Task: estimate the r2SCAN on r2SCAN+rVV10 geometries result for an N atom (in C7H11HfN; bonded to 2 C and Hf, and to Zr of the surface) of the adsorbed product of the step O-H* + O-Hf(C5H5)(NMe2)2* → (O)2Hf(C5H5)(NMe2)* + HNMe2 (earlier: HfCp(NMe2)3 binds at O-H and loses NMe2 as HNMe2) on hydroxylated (001) face of monoclinic-phase ZrO2 bearing 7.5 bridging OH groups per square nanometer (coverage 0.93 per nm²) (remark: the product may have lower forms).
Answer: Bader atomic charge q(N) in the electronic ground state -1.30 e, Bader charge on N in the core-hole state, including the charge of the hole -1.21 e and screening electrons gained by the adsorbate with the core hole (Bader count, which overstates charge transfer) 0.24

Task: estimate the r2SCAN on r2SCAN+rVV10 geometries result for an N atom (in C4H13N2Si; bonded to 2 C and Si, and to In of the surface) of the adsorbed product of the step O-H* + SiH(NMe2)3 → O-SiH(NMe2)2* + HNMe2 on hydroxylated (111) surface of bixbyite-type In2O3 with a bridging OH coverage of 3.4 nm⁻² (coverage 0.56 per nm²) (remark: the product may have lower forms).
Answer: Bader atomic charge q(N) in the electronic ground state -1.47 e, Bader charge on N in the core-hole state, including the charge of the hole -1.31 e and screening electrons gained by the adsorbate with the core hole (Bader count, which overstates charge transfer) 0.22

Task: estimate the r2SCAN on r2SCAN+rVV10 geometries result for an N atom (in C2H6N; bonded to 2 C, and to Si of the surface) of the adsorbed product of the step SiMe3(NMe2) → SiMe3* + NMe2* on bare α-quartz SiO2(0001), closed by siloxane bridges (coverage 0.70 per nm²) (remark: the product may have lower forms).
Answer: Bader atomic charge q(N) in the electronic ground state -1.55 e, Bader charge on N in the core-hole state, including the charge of the hole -1.33 e and screening electrons gained by the adsorbate with the core hole (Bader count, which overstates charge transfer) 0.20

Q: What does r2SCAN on r2SCAN+rVV10 geometries give for an N atom (bonded to 2 C and Ge; N-C 1.44 to 1.45 Å, N-Ge 1.82 Å; one of 2 alike) of intact adsorbed Ge(NMe2)4 on adsorbate-free Cu(111) (coverage 1.14 per nm²)?
A: The Bader atomic charge q(N) in the electronic ground state is -1.35 e.

Task: estimate the r2SCAN on r2SCAN+rVV10 geometries result for an N atom (in C8H24N4Ta; bonded to 2 C and Ta, and to Ir of the surface; one of 2 alike) of the adsorbed product of the step Ta(NMe2)5 → Ta(NMe2)4* + NMe2* on bare Ir(111) (coverage 0.98 per nm²) (remark: the product may have lower forms).
Answer: Bader atomic charge q(N) in the electronic ground state -1.13 e, Bader charge on N in the core-hole state, including the charge of the hole -1.15 e, screening electrons gained by the adsorbate with the core hole (Bader count, which overstates charge transfer) 0.74 and spread of initial-state N 1s binding-energy shifts over like sites (maximum minus minimum) 0.22 eV

Q: What does r2SCAN on r2SCAN+rVV10 geometries give for an N atom (in a molecule with no bond to the surface; bonded to 2 C and Si; accepting an H bond from O; one of 2 alike) of intact adsorbed SiMe2(NMe2)2 on hydroxylated α-Al2O3(0001), with 15.3 bridging OH per nm² (coverage 0.73 per nm²)?
A: The Bader atomic charge q(N) in the electronic ground state is -1.51 e, the Bader charge on N in the core-hole state, including the charge of the hole is -1.32 e and the screening electrons gained by the adsorbate with the core hole (Bader count, which overstates charge transfer) is 0.08.

Task: estimate the r2SCAN on r2SCAN+rVV10 geometries result for an N atom (bonded to 2 C and Hf) of intact adsorbed Hf(NEtMe)4 on clean (100)-oriented TiN surface (coverage 0.56 per nm²) (remark: the hole is probably overscreened in this small cell; a charge-transfer final state, so the main line may lie higher).
Answer: Bader charge on N in the core-hole state, including the charge of the hole -1.19 e and screening electrons gained by the adsorbate with the core hole (Bader count, which overstates charge transfer) 0.62

Task: estimate the r²SCAN result for N on P's site next to S on P's site in zinc-blende GaP in F-43m (charge +1, atom: N with 4 Ga at 2.02 to 2.08 Å, part of the defect).
Answer: ground-state q_Bader(N) -1.36 e

Q: What does r2SCAN on r2SCAN+rVV10 geometries give for an N atom (bonded to N and C, and to Hf of the surface) of intact adsorbed benzotriazole on F-terminated m-HfO2(-111) (18.3 F nm⁻²) (coverage 0.76 per nm²) (remark: the surface is metastable, as it has a lower form; a bond of the surface opens)?
A: The Bader atomic charge q(N) in the electronic ground state is -0.73 e, the Bader charge on N in the core-hole state, including the charge of the hole is -0.82 e and the screening electrons gained by the adsorbate with the core hole (Bader count, which overstates charge transfer) is 0.18.

Q: What does r2SCAN on r2SCAN+rVV10 geometries give for a surface N atom (bonded to H and Al, and to Ta of the adsorbate; accepting an H bond from N, donating an H bond to N; level with the adsorbate-free surface's top heavy atom) beside the adsorbed product of the step N-H* + N-Ta(NH2)4* → (N)2Ta(NH2)3* + NH3 (earlier: TaCl5 binds at N-H and loses Cl as HCl, then NH3 replaces the grafted group's Cl with NH2, releasing HCl (four times)) on AlN(10-10) with one NH2 adsorbed at each top-layer Al site and one H at each top-layer N site (coverage 1.08 per nm²) (remark: one NH2 had gained or lost an atom beforehand, which the equation doesn't show; the product may have lower forms)?
A: The Bader atomic charge q(N) in the electronic ground state is -1.72 e and the Bader charge on N in the core-hole state, including the charge of the hole is -1.43 e.

Q: What does r2SCAN on r2SCAN+rVV10 geometries give for an N atom (in H3N2; bonded to 2 H and N, and to Ti of the surface; accepting an H bond from O) of the adsorbed product of the step OH* + N2H4 → NHNH2* + H2O on OH-terminated anatase TiO2(001) (4.7 terminal OH nm⁻²) (coverage 0.78 per nm²) (remark: the real surface's full reconstruction is left out; the product may have lower forms)?
A: The Bader atomic charge q(N) in the electronic ground state is -0.86 e, the Bader charge on N in the core-hole state, including the charge of the hole is -0.95 e and the screening electrons gained by the adsorbate with the core hole (Bader count, which overstates charge transfer) is 0.35.

Task: estimate the r²SCAN result for the beryllium-aluminum pair (Be_B–Al_B) in h-BN (at the measured lattice, charge -1, atom: N with 2 B at 1.44 to 1.67 Å, 1 Be at 1.62 Å and 1 Al at 1.77 Å, part of the defect).
Answer: ground-state q_Bader(N) -2.30 e and shift in the QTAIM atomic charge of N from its value in the defect-free crystal -0.08 e

Task: estimate the r²SCAN result for the vacancy-cadmium pair (V_N–Cd_Ga) in GaN (charge +2).
Answer: q_Bader(N) averaged over 3 atoms 2.6 Å from the defect center -1.55 e, q_Bader(Ga) averaged over 2 atoms 2.8 Å from the defect center 1.47 e, QTAIM charge of a single Ga atom 2.9 Å away from the defect centre 1.50 e, QTAIM charge of a single N atom 3.3 Å away from the defect centre -1.58 e, q_Bader(N) averaged over 2 atoms 3.4 Å from the defect center -1.58 e and q_Bader(N) averaged over 2 atoms 3.8 Å from the defect center -1.60 e

Task: estimate the r2SCAN on r2SCAN+rVV10 geometries result for a surface N atom (bonded to H and 2 Si; 0.4 Å below the adsorbate-free surface's top heavy atom; one of 2 alike) beside reacted SiH2(NHtBu)2 (split into C8H19N2Si (on N and Si), H (on Si) and 2 × H (on N)) on pristine β-Si3N4(0001) (coverage 0.67 per nm²) (remark: the surface is metastable, as it has a lower form; other products may be lower).
Answer: Bader atomic charge q(N) in the electronic ground state -2.00 e, Bader charge on N in the core-hole state, including the charge of the hole -1.62 e and spread of initial-state N 1s binding-energy shifts over like sites (maximum minus minimum) 0.19 eV

Task: estimate the r²SCAN result for an N atom (bonded to 4 Ti at 2.02 to 2.17 Å and 1 Al at 2.06 Å; bonded to the added Al; 0.3 Å into the electrode from the electrode's outer plane) at Al on Ti's site (in the electrode's outer plane) in a stack of monoclinic HfO2(010) between TiN(001) electrodes with 7.5 more O per nm² (remark: one small model of the interface).
Answer: net atomic charge of N from Bader analysis of the ground state -1.78 e

Q: What does r2SCAN on r2SCAN+rVV10 geometries give for an N atom (bonded to C and W, and to Mg of the surface) of intact adsorbed W(NtBu)2(NMe2)2 on clean (100)-oriented MgO surface (coverage 0.57 per nm²)?
A: The Bader atomic charge q(N) in the electronic ground state is -1.21 e, the Bader charge on N in the core-hole state, including the charge of the hole is -1.12 e and the screening electrons gained by the adsorbate with the core hole (Bader count, which overstates charge transfer) is 0.17.

Task: estimate the r2SCAN on r2SCAN+rVV10 geometries result for an N atom (in C8H24N4Ta; bonded to 2 C and Ta; one of 2 alike) of reacted Ta(NMe2)5 (split into C8H24N4Ta (on Ni and Si) and C2H6N (on Ni and Si)) on bare NiSi (010) substrate (Pnma axes, b < a, c) (coverage 0.44 per nm²) (remark: the thin slab distorts; the surface is metastable, as it has a lower form; other products may be lower; a charge-transfer final state, so the main line may lie higher).
Answer: Bader charge on N in the core-hole state, including the charge of the hole -1.18 e and screening electrons gained by the adsorbate with the core hole (Bader count, which overstates charge transfer) 0.74

Task: estimate the r²SCAN result for a germanium-for-silicon substitution in sinoite (Si2N2O) (charge -2) (remark: metastable, as the same atoms form a lower defect).
Answer: QTAIM charge of a single N atom 3.0 Å away from the defect centre -2.33 e, q_Bader(Si) averaged over 2 atoms 3.1 Å from the defect center 3.15 e, QTAIM charge of a single Si atom 3.4 Å away from the defect centre 3.14 e, q_Bader(N) averaged over 2 atoms 3.5 Å from the defect center -2.33 e, QTAIM charge of a single Si atom 3.7 Å away from the defect centre 3.14 e and QTAIM charge of a single O atom 3.8 Å away from the defect centre -1.66 e

Task: estimate the r²SCAN result for nitrogen in an interstitial position in WSi2 in I4/mmm, #139 (most stable site, N next to 2 Si and 2 W).
Answer: net Bader charge of nitrogen -2.13 e and N Bader volume 9.9 Å^3

Q: What does r²SCAN give for nitrogen hopping between interstitial positions in Re in P63/mmc, #194 (at the highest saddle for diffusion in three dimensions, N next to 4 Re)?
A: The net Bader charge of nitrogen is -1.26 e and the N Bader volume is 7.8 Å^3.

Q: What does r2SCAN on r2SCAN+rVV10 geometries give for an N atom (in C2H6N; bonded to 2 C, and to 2 Zn of the surface) of the adsorbed product of the step Zr(NMe2)4 → Zr(NMe2)3* + NMe2* on bare (10-10) facet of hexagonal wurtzite ZnO (coverage 0.75 per nm²) (remark: the product may have lower forms)?
A: The Bader atomic charge q(N) in the electronic ground state is -1.23 e, the Bader charge on N in the core-hole state, including the charge of the hole is -1.18 e and the screening electrons gained by the adsorbate with the core hole (Bader count, which overstates charge transfer) is 0.35.

Q: What does r2SCAN on r2SCAN+rVV10 geometries give for an N atom (bonded to 2 C and Hf, and to Ga of the surface; N-C 1.47 to 1.48 Å, N-Hf 2.51 Å, N-surface Ga 1.94 Å; one of 2 alike) of intact adsorbed HfCp(NMe2)3 on pristine β-Ga2O3(010) (coverage 0.73 per nm²) (remark: the surface is metastable, as it has a lower form; partly dissociated, with a bond stretched by over 18%; a bond of the surface opens)?
A: The Bader atomic charge q(N) in the electronic ground state is -1.27 e, the Bader charge on N in the core-hole state, including the charge of the hole is -1.19 e and the screening electrons gained by the adsorbate with the core hole (Bader count, which overstates charge transfer) is 0.29.

Q: What does r2SCAN on r2SCAN+rVV10 geometries give for an N atom (bonded to 2 C and Hf; one of 2 alike) of intact adsorbed Hf(NEtMe)4 on clean C54-TiSi2(001) (coverage 0.64 per nm²) (remark: the thin slab distorts; the surface is metastable, as it has a lower form; the hole is probably overscreened in this small cell; a charge-transfer final state, so the main line may lie higher)?
A: The Bader charge on N in the core-hole state, including the charge of the hole is -1.18 e and the screening electrons gained by the adsorbate with the core hole (Bader count, which overstates charge transfer) is 0.60.

Q: What does r²SCAN give for the phosphorus-nitrogen pair (P_Si–N_O) in HfSiO4 in I41/amd, #141 (charge -2, atom: N with 1 P at 1.56 Å and 2 Hf at 2.11 to 2.14 Å, part of the defect)?
A: The ground-state q_Bader(N) is -1.87 e.

Task: estimate the r2SCAN on r2SCAN+rVV10 geometries result for an N atom (in N2, which has no bond to the surface; bonded to N; accepting an H bond from O; one of 2 alike) of reacted N2O (split into N2 (with no bond to the surface) and O (on Ge)) on Ge(100)-(2×1), with one OH and one H on each dimer, and every OH on the same side of the row (coverage 0.78 per nm²) (remark: other products may be lower; less sure, as electrons probably drifted into a level that the hole pulls down; a charge-transfer final state, so the main line may lie higher).
Answer: Bader charge on N in the core-hole state, including the charge of the hole -0.64 e and screening electrons gained by the adsorbate with the core hole (Bader count, which overstates charge transfer) 0.63

Q: What does r2SCAN on r2SCAN+rVV10 geometries give for an N atom (in C6H18N3Ti; bonded to 2 C and Ti; accepting an H bond from O; one of 3 alike) of the adsorbed product of the step O-H* + Ti(NMe2)4 → O-Ti(NMe2)3* + HNMe2 on hydroxylated hexagonal La2O3(0001), with 10.0 OH per nm² (coverage 0.83 per nm²) (remark: one of several forms of this termination; the surface is metastable, as it has a lower form; the product may have lower forms; a little less sure, as it converged slowly)?
A: The Bader charge on N in the core-hole state, including the charge of the hole is -1.20 e and the screening electrons gained by the adsorbate with the core hole (Bader count, which overstates charge transfer) is 0.20.

Task: estimate the r²SCAN result for an added N atom (bonded to 1 Al at 1.85 Å and 3 Mo at 1.97 to 2.04 Å; 1.0 Å outside the electrode's outer plane) at N on O's site (1.0 Å outside the electrode's outer plane) in a stack of amorphous Al2O3 between Mo(110) electrodes with 6.2 more O per nm² (remark: one small model of the interface; the stack has a lower, rebuilt form; includes a wider rearrangement of the stack; atoms move off their sites).
Answer: net atomic charge of N from Bader analysis of the ground state -1.62 e

Task: estimate the r2SCAN on r2SCAN+rVV10 geometries result for an N atom (in N2O; bonded to N and O) of reacted N2O (turned into CH3N2O (with CH3 from the slab, on Si)) on Si(111), with one CH3 on each top Si atom (coverage 0.87 per nm²) (remark: other products may be lower).
Answer: Bader atomic charge q(N) in the electronic ground state 0.09 e

Q: What does r²SCAN give for the bound N–vacancy pair, with the vacancy on the Al site, in Ni2Al3 in P-3m1, #164 (the lowest of the inequivalent Al sites, N next to 4 Al, one Ni atom moved from its own site to a site of Al)?
A: The net Bader charge of nitrogen is -2.42 e and the N Bader volume is 17.3 Å^3.

Task: estimate the r2SCAN on r2SCAN+rVV10 geometries result for an N atom (bonded to 2 C and Zr, and to Al of the surface; one of 2 alike) of intact adsorbed ZrCp(NMe2)3 on adsorbate-free Al(111) (coverage 0.91 per nm²) (remark: partly dissociated, with a bond stretched by over 18%).
Answer: Bader atomic charge q(N) in the electronic ground state -1.44 e, Bader charge on N in the core-hole state, including the charge of the hole -1.29 e, screening electrons gained by the adsorbate with the core hole (Bader count, which overstates charge transfer) 0.54 and spread of initial-state N 1s binding-energy shifts over like sites (maximum minus minimum) 0.10 eV

Q: What does r2SCAN on r2SCAN+rVV10 geometries give for an N atom (in C2H5N; bonded to 2 C, and to 2 W of the surface) of the adsorbed product of the step NMe2* → MeN=CH2* + H* (earlier: NMe2 is adsorbed alone) on bare W(110) (coverage 0.88 per nm²) (remark: the product may have lower forms)?
A: The Bader atomic charge q(N) in the electronic ground state is -1.26 e, the Bader charge on N in the core-hole state, including the charge of the hole is -1.22 e and the screening electrons gained by the adsorbate with the core hole (Bader count, which overstates charge transfer) is 0.67.